Computed values

With r²SCAN, we obtain for orthorhombic TlNO3 a magnetic moment per atom of 0.00 μ_B/atom. Calculations on BaSiO3 (P212121, #19) with HSE yield a magnetic moment per atom of 0.00 μ_B/atom. Calculations on the Er-Rh-In compound ErRhIn (P-62m, #189) with r²SCAN (remark: 4f moments left out) yield a magnetic moment per atom of 0.00 μ_B/atom. With r²SCAN, we obtain for the scandium tin oxide ScSnO (P4/nmm, #129) a magnetic moment per atom of 0.00 μ_B/atom. With HSE, we obtain for ordered CaZr0.25Ti0.75O3 (P-1, #2) a magnetic moment per atom of 0.00 μ_B/atom. With r²SCAN, we obtain for Sc3SbSe2 (R-3m, #166) a magnetic moment per atom of 0.00 μ_B/atom. With r²SCAN+rVV10, we obtain for AlGeTe (R-3m) a magnetic moment per atom of 0.00 μ_B/atom. Calculations on BaY6Si3B6O24F2 (P3m1, #156) with HSE yield a magnetic moment per atom of 0.00 μ_B/atom. With r²SCAN, we obtain for Zr6Co16Ge7 (Fm-3m) a magnetic moment per atom of 0.00 μ_B/atom. Calculations on SnRe2O8 (P-3m1) with r²SCAN yield a magnetic moment per atom of 0.00 μ_B/atom. Calculations on the copper vanadium oxide Cu5V2O10 (P21/c, #14) with r²SCAN+U yield a magnetic moment per atom of 0.00 μ_B/atom. With r²SCAN, we obtain for the zirconium aluminum germanide Zr4AlGe7 (I-4m2, #119) a magnetic moment per atom of 0.00 μ_B/atom. With r²SCAN+rVV10, we obtain for LaThSb2Te2 (P4/nmm, #129) a magnetic moment per atom of 0.00 μ_B/atom. With HSE06+D3, we obtain for the lead zinc oxide Pb23ZnO24 (Amm2, #38) a magnetic moment per atom of 0.00 μ_B/atom. Calculations on Ba3Y(BO3)3 (R-3, #148) with r²SCAN yield a magnetic moment per atom of 0.00 μ_B/atom. With r²SCANh, we obtain for the molybdenum nitride MoN2 (P-6m2, #187) a magnetic moment per atom of 0.00 μ_B/atom. With r²SCAN+rVV10, we obtain for the Ti-Nb-Tc compound TiNbTc2 (Fm-3m, #225) a magnetic moment per atom of 0.00 μ_B/atom. Calculations on the bismuth scandium oxide BiScO4 (P-421m, #113) with r²SCAN yield a magnetic moment per atom of 0.00 μ_B/atom. Calculations on the cobalt gallium germanide Co4Ga3Ge (P4/mmm, #123) with r²SCAN (remark: the magnetic order is undecided) yield a magnetic moment per atom of 0.20 μ_B/atom. Calculations on Be8Si8Sb15N (C2, #5) with HSEsol yield a magnetic moment per atom of 0.00 μ_B/atom. Calculations on the Ti-Pt-Zn compound TiPtZn2 (Cmcm, #63) with r²SCAN yield a magnetic moment per atom of 0.00 μ_B/atom. With r²SCAN, we obtain for TlLaP2Se6 (P21/c, #14) a magnetic moment per atom of 0.00 μ_B/atom. With r²SCAN, we obtain for h-YMnO3 (P63cm, #185) (remark: the magnetic order is undecided) a magnetic moment per atom of 0.27 μ_B/atom. In the lab, YMnO3 (hexagonal, P63cm) shows a saturation moment per atom of 0.04 μB (in a saturating field, average per Mn over oxygen-deficient strained film on Al2O3 with coexisting ferromagnetic and antiferromagnetic regions, SQUID magnetometry). Calculations on the strontium hafnium nitride SrHf4N6 (Cmcm, #63) with r²SCAN yield a magnetic moment per atom of 0.00 μ_B/atom. With GGA-PBEsol, we obtain for clinohedrite (CaZnSiO4·H2O) a magnetic moment per atom of 0.00 μ_B/atom. With r²SCAN, we obtain for Ti2VC3 (Immm) a magnetic moment per atom of 0.00 μ_B/atom. Calculations on the yttrium scandium oxide Y2Sc4O9 (P-3c1, #165) with r²SCAN yield a magnetic moment per atom of 0.00 μ_B/atom. With r²SCAN, we obtain for the barium manganese phosphide BaMn2P2 (I4/mmm, #139) a magnetic moment per atom of 0.00 μ_B/atom. With r²SCAN+rVV10, we obtain for KPbBi (Imm2) a magnetic moment per atom of 0.00 μ_B/atom. With r²SCAN, we obtain for Ca3Ni4As4 (Immm) a magnetic moment per atom of 0.00 μ_B/atom. Calculations on CsDyO2 (P63/mmc) with r²SCAN (remark: 4f moments left out) yield a magnetic moment per atom of 0.00 μ_B/atom. With r²SCAN, we obtain for K2Nb3Se6 (Amm2) a magnetic moment per atom of 0.00 μ_B/atom.